## strontium magnesium germanide SrMgGe (Pnma), Bi_{Ge} center, sublattice concentration 1/8
optB86b-vdW results
remark: doubtful: it includes the strain energy of another functional's geometry
ΔE_sub: 0.08 eV

## Sc2ZrIn (I-4m2), (100) surface, 8.7 Å film
SCAN+rVV10 results
E_vac − EF: 3.61 eV

## alpha-lead dioxide (No. 60), Er substitutional on Pb, substituted fraction x = 1/16
DFT-PBEsol results
lattice parameter a: 5.086 Å
lattice parameter b: 5.903 Å
cell parameter along the c axis: 5.470 Å
average bond length at the dopant site (6 nearest neighbors): 2.185 Å
relative variation of the volume per atom: -0.230 %

## delafossite AgInO2, Fe_{In} center, doped with 14.3% iron
DFT-r2SCAN results
total spin moment ms of the cell: 1.074 Bohr magnetons
largest atomic spin magnetic moment: 1.053 Bohr magnetons